First-principles data

We ran r²SCAN on the (100) surface of FeCoPt2 in I4/mmm (9.4 Å film) and found that its vacuum work function is 4.9 eV. We ran BEEF-vdW on a slab model of the (110) surface of TaPt5 (~14 Å slab cut parallel to the {311} planes of the cubic parent structure) and found that its vacuum work function is 5.5 eV. We ran r²SCAN on trigonal Zr2S (11-20) in No. 164 (3.5 Å thick film) and found that its vacuum work function is 3.7 eV. We ran SOGGA on a slab model of the (110) surface of Ni2AgSi (slab thickness of about 8 Å, indexed in the ordered cell, Ag atoms nearest the surface replaced with Zn) and found that its vacuum work function is 4.6 eV.